GeSb2SeTe3 (R3m, No. 160), two-dimensional (2D) nanosheet, 1 monolayer by r2SCAN+rVV10 (remark: doubtful: it includes the strain energy of another functional's geometry) -> formation energy -0.06 eV per atom
Sn2SiGe3 (Cmc21, No. 36) by PET-MAD-S 1.6 (machine-learned potential) -> formation energy 0.04 eV per atom